Task: estimate the PBE result for LaB2 (space group #191).
Answer: formation energy -0.21 eV per atom

Q: What does r²SCAN give for Pb5Sn4Te10 (space group C2/m)?
A: The formation energy is -0.37 eV per atom.

Q: What does r²SCAN give for Al2NiSc (space group #63)?
A: The formation energy is -0.69 eV per atom.

Task: estimate the PBE result for PtBe (space group Pm-3m).
Answer: formation energy -0.73 eV per atom